| crystal | case | functional | remark | energy change of reaction from isolated reactants to adsorbed products [eV] |
|---|---|---|---|---|
| a-HfO2 with an OH site density of 6.7 sites/nm² | reaction Hf(NMe2)4 → HfC8H24N4(H)* (in which the surface's O-H bond parts, with what it took from the surface in brackets; Hf(NMe2)4 = tetrakis(dimethylamido)hafnium) at a full inhibitor layer of hexafluoroacetylacetone (enol) (bound by Hhfac + OH* → C5HO2F6* + H2O; 2.5 per nm²), 1.19 nm² supercell | optB88-vdW//r2SCAN+rVV10 | not checked against measurements; one patch of a glass that a learned potential made; other bonds change too | -0.59 |